Computed values

| crystal | symmetry | system | functional | remark | result |
|---|---|---|---|---|---|
| Hf2Ru6B | Fm-3m | C substituting for B, 1 in 4 | optB86b-vdW | - | DOS within ~0.4 eV of EF 1.103 states/eV per atom |
| Te6AsP7 | Pm, no. 6 | - | v2-sregTM | - | DOS within ~0.4 eV of EF 0.239 states/eV per atom |
| cubic Mo4GaS8 | - | - | TM | doubtful: the cells may differ in a second way, such as a distortion that only some of them made, so their differences needn't come from the stated change | DOS within ~0.4 eV of EF 0.487 states/eV per atom |
| Fe9Co2Pt | P4/mmm | neutral Fe vacancy (next to 4 Co and 10 Fe), 24-atom cell | HSE06 hybrid DFT | - | DOS within ~0.4 eV of EF 0.311 states/eV per atom; spin polarization near the Fermi level -34.86 %; net spin magnetization integrated over the cell 58.52 μ_B; largest on-site spin moment 3.291 μ_B |
| Pt5AlSn | P4/mmm, no. 123 | neutral platinum vacancy (VPt) (11-fold site), calculated in a cell of 28 atoms | DFT (PBEsol) | - | DOS within ~0.4 eV of EF 0.503 states/eV per atom |
| HfWSi2C4 | P3m1, no. 156 | substitutional gallium on the silicon site (GaSi) (site 1 of 2), 1 in every 8 substituted | DFT (PBEsol) | - | DOS within ~0.4 eV of EF 0.344 states/eV per atom |
| ZrNb2Al | P4/mmm | neutral Nb interstitial, 32-atom cell | HSE06 hybrid DFT | - | DOS within ~0.4 eV of EF 0.606 states/eV per atom |
| Ti6PtNiSi8 | Pm, no. 6 | - | HSE06 hybrid DFT | - | DOS within ~0.4 eV of EF 0.433 states/eV per atom |
| pentavanadium octasulfide (V5S8) | C2/m, no. 12 | substitutional antimony on the vanadium site (Sb_V) (site 1 of 3), 1 in every 10 substituted | r2SCAN meta-GGA | - | DOS within ~0.4 eV of EF 0.446 states/eV per atom; spin polarization near the Fermi level 22.47 %; net spin magnetization integrated over the cell 8.011 μ_B; largest on-site spin moment 1.836 μ_B |
| Ni4AuGa3 | P4/mmm | neutral Ga vacancy (site 3 of 3), 32-atom cell | DFT (PBEsol) | - | DOS within ~0.4 eV of EF 0.491 states/eV per atom |
| D0c Pt3Al | - | substitutional magnesium on the aluminum site (MgAl), 12.5% Mg doping | r²SCAN-L | - | DOS within ~0.4 eV of EF 0.570 states/eV per atom |
| NbCo4Al | F-43m, no. 216 | substitutional tantalum on the niobium site (TaNb), 1 in every 4 substituted | HSE06 hybrid DFT | - | DOS within ~0.4 eV of EF 0.249 states/eV per atom; spin polarization near the Fermi level -33.83 %; net spin magnetization integrated over the cell 24.39 μ_B; largest on-site spin moment 1.970 μ_B |
| NiAg2Zn5 | I4/mmm, no. 139 | neutral nickel vacancy (VNi), calculated in a cell of 32 atoms | HSE06 hybrid DFT | - | DOS within ~0.4 eV of EF 0.221 states/eV per atom |
| beta-dichromium nitride | P-31m, no. 162 | - | DFT (PBEsol) | - | DOS within ~0.4 eV of EF 1.044 states/eV per atom |
| TiRu4Al3 | I4/mmm | neutral Al vacancy (site 1 of 2), 32-atom cell | HSE06 hybrid DFT | - | DOS within ~0.4 eV of EF 0.616 states/eV per atom |
| Pt16Au2Ag9 | Imm2 | close pair | DFT (PBEsol) | - | DOS within ~0.4 eV of EF 0.929 states/eV per atom; defect pairing energy (negative when pairing is favourable) -0.037 eV |
| Ir2Si | Pnma, no. 62 | - | DFT-LDA | - | DOS within ~0.4 eV of EF 0.491 states/eV per atom |
| Zr2HfPdSi4 | Pm | - | LAK | - | DOS within ~0.4 eV of EF 0.461 states/eV per atom |
| MgHfBi | I4/mmm | - | HSE12 | - | DOS within ~0.4 eV of EF 0.333 states/eV per atom |
| Ca2IrNi4Sb3 | C222 | Ag substituting for Ni (site 3 of 3), 1 in 12 | vdW-DF-cx | - | DOS within ~0.4 eV of EF 0.802 states/eV per atom |
| RuRhAl12 | Amm2, no. 38 | neutral antisite rhodium on the ruthenium sublattice (RhRu), calculated in a cell of 56 atoms | HSE03 | - | DOS within ~0.4 eV of EF 0.285 states/eV per atom |
| CuFe2S3 | Pnma | - | HSE06 hybrid DFT | doubtful: it relaxed to a cell whose proportions differ from the given one's by over 8% | DOS within ~0.4 eV of EF 0.274 states/eV per atom |
| HfCoGe | P-62c, no. 190 | - | vdW-DF3-opt2 | - | DOS within ~0.4 eV of EF 0.445 states/eV per atom |
| Hf5NbN6 | R32 | neutral Hf-on-Nb antisite, 48-atom cell | MS-B86bl | - | DOS within ~0.4 eV of EF 0.267 states/eV per atom |